When a Br atom (bonded to Si) of intact adsorbed SiBr4 on adsorbate-free Ru(0001) (surface concentration Γ = 0.99 nm⁻²) is calculated with r2SCAN ΔSCF on r2SCAN+rVV10 geometries (remark: not checked against measurements; at best metastable, as a reacted form is lower), the Br 3d5/2 BE shift, initial-state part (adsorbate-free surface WF added, reference: Br bonded to Si in gas-phase SiBr$_{4}$) is 1.10 eV.